Simulation summary

Within DFT (r2SCAN), a Ga atom (bonded to 4 O; 3.59 Å from the defect) at interstitial H (charge -1; as a hydroxyl; nearest metals Zn at 2.4 Å, In at 2.6 Å, In at 3.0 Å, Ga at 3.2 Å and Ga at 3.2 Å) in amorphous InGaZnO4 of low density (5.24 g/cm³) (remark: not checked against measurements; a learned potential made the glass; metals trap two of the electrons, and in HSE06 such forms are almost never as stable as charge +1; includes a lasting rearrangement of the glass; without the cell's charged background, about 0.2 eV higher per unit of positive charge; with the core hole its sign may differ) is found to have a Ga 1s binding energy shift in the initial-state approximation, relative to the Ga mean in the pristine film of 0.17 eV and a change in the atom's initial-state Ga 1s binding energy on introducing the defect of 0.09 eV.